Mo2Ga3BiLu2O12 (I41/acd)
functional: r²SCAN+U
rigidity modulus: 65 GPa
Young's modulus E: 173 GPa

Mg5Si2N6 (C222)
functional: r²SCAN with the gap of HSE06, with independent particles
largest principal refractive index in the long-wavelength limit: 2.12
Wemple–DiDomenico oscillator energy: 8.0 eV